{"compound": "FeS", "space_group": "P4/nmm", "system": "ultrathin sheet, N = 3 layers", "method": "r2SCAN+rVV10", "remark": "doubtful", "DOS near EF (about ±0.2 eV) [states/eV per atom]": 0.444}